compound, system, theory, remark, result
"freestanding (111)-oriented Hf0.5Zr0.5O2 thin film 5 cation layers thick, cut from the ferroelectric orthorhombic Pca2_1 phase", "P_s along c, interleaved Hf and Zr atomic layers, double-sided H2O adsorption, 4 per side per 45 Å² cell", r2SCAN+rVV10, not checked against measurements, ⟨M–O⟩ bond length of 3-coordinated O at the positive polar (P⁺) termination 2.11 Å; ⟨q_Bader⟩ of O_3c at the positive polar surface -1.32 e; ⟨M–O⟩ bond length of 4-coordinated O at the positive polar (P⁺) termination 2.19 Å; ⟨q_Bader⟩ of O_4c at the positive polar surface -1.34 e; mean bond distance of OH with 1 neighboring cation at the surface with positive polarization charge 2.14 Å; average Bader charge q_B of OH attached to 1 cation on the positively polarised face -0.71 e
a free-standing (101) film of 8 cation layers cut from polar orthorhombic (Pca21) ZrO2, "polar axis c, with 3 × (O replaced by 2 F) on each face per 37 Å² cell", r2SCAN+rVV10, not checked against measurements; it may have no barrier to the lower form; only metastable, mean cation–O bond length for 3-coordinate O on the negatively polarized surface 2.12 Å; mean Bader charge on O atoms coordinated to 3 cations on the negatively poled surface -1.29 e
"freestanding HfO2 membrane with (100) faces and 8 cation layers, derived from the tetragonal P42/nmc polymorph", "indices based on a 3.6 × 3.6 × 5.2 Å unit cell, -1.5% in-plane biaxial strain, no adsorbates", r2SCAN+rVV10, "not checked against measurements; the film left that phase as it relaxed, and what it became depends on the search", mean cation–O bond length for 3-coordinate O at the surface 2.12 Å; Bader partial charge averaged over surface oxygen atoms bridging 3 cations -1.31 e
free-standing (110) film of 5 cation layers cut from zinc blende (F-43m) ZnO, "indices defined for lattice constants 4.5, 4.5, 4.5 Å, nothing adsorbed", r2SCAN+rVV10, not checked against measurements, mean cation–O bond length for 3-coordinate O at the surface 1.89 Å; Bader partial charge averaged over surface oxygen atoms bridging 3 cations -1.21 e